Formula & Symmetry & Theory & Atomic volume [Å³/atom] \\
\hline
Al$_4$In$_2$P$_3$Sb$_3$ & P3m1, #156 & DFT-PBEsol & 26.3 \\